| compound | symmetry | case | method | remark | principal ¹³⁹La hyperfine value (smallest in size) [MHz] | principal ¹³⁹La hyperfine value (middle in size) [MHz] | principal ¹³⁹La hyperfine value (largest in size) [MHz] |
|---|---|---|---|---|---|---|---|
| hexagonal La2O3 | P-3m1 | Si on La's site next to interstitial H, charge +1, spin 1/2, about C1 symmetry, nucleus: La with 7 O at 2.32 to 2.86 Å, 3.79 Å from the atom with the most spin | hybrid DFT (HSE06) | hardly checked against measurements for such a metal; this charge is never the stable one; probably depends on the cell's size; the orbital term is left out, and may be large; the isotropic part lacks core polarization | 76.7 | 83.4 | 93.8 |